As1 Ni1 Y1 (#186), lattice fixed to that of YPdAs | HSE (remark: doubtful; without LO-TO splitting) | highest Γ-point phonon frequency 203 cm-1
Au9 Ni1 Pt2 (#12) | r²SCAN | shortest Ni nearest-neighbour distance 2.768 Å | longest Ni–X distance (X = first-shell neighbor) 2.864 Å
RhCuAl4 (P3m1) | HSE03 | theoretical band gap 0.00 eV
As2 Cs1 Mg4 P1 (#123), ε_biax = +1% in the (100) plane | r²SCAN | theoretical smallest direct gap 1.786 eV
Ge3 Mg4 N8 Si1 (#1) | HSE06+BSE | refractive index n at 589 nm with electron-hole interaction 2.264
Co1 La1 O6 Po1 (#149), ε_biax = +4.5% in the (0001) plane | GGA-PBEsol (remark: without LO-TO splitting) | highest Γ-point phonon frequency 621 cm-1
Ag1 Co2 Y1 (#123) | GGA-PBEsol | softest optical mode frequency at q = 0 (negative if unstable) 65.30 cm-1
Bi1 Cu1 O1 Se1 (#129), ε_biax = +0.75% in the (001) plane | GGA-PBEsol | atomic volume 16.9 Å³/atom